amorphous SiKBO$_x$ (Si:K:B = 56:30:14)
functional: r2SCAN+rVV10
remark: a learned potential made the glass
bond length averaged over all bonds: 2.152 Å
energy of formation from the elements: -2.77 eV per atom

amorphous SiKBO$_x$ (Si:K:B = 62:29:9)
functional: r2SCAN+rVV10
remark: a learned potential made the glass
bond length averaged over all bonds: 2.104 Å
energy of formation from the elements: -2.81 eV per atom